| formula | symmetry | case | functional | result | lab value |
|---|---|---|---|---|---|
| K₂ZrTaS₆ | Fm3̄m | - | HSE06 hybrid DFT | computed band gap 0.00 eV | - |
| Mn₃ZnSeTe₃ | P3m1 | lattice parameters set to Cd₃ZnSeTe₃ values | PBEsol+DMFT | largest long-lived d-shell local moment in the paramagnetic state 4.869 μ_B; largest unscreened (instantaneous) d-shell local moment 4.882 μ_B | - |
| LuZnSn2 | P4/nmm | - | HISS | computed band gap 0.00 eV | - |
| cubic BaTiO3 | Pm-3m | - | PET-MAD-S 1.6 (machine-learned potential) | isotropic aggregate VP 7.278 km s⁻¹; polycrystalline shear wave velocity 4.339 km s⁻¹; Debye temperature derived from elastic moduli 612.3 K | BaTiO3 (P4mm): longitudinal speed of sound = 5.5 km/s (sample density 5.6 g/cm3), transverse speed of sound = 3.16 km/s (ceramic, poled, 90° cut to poling axis) |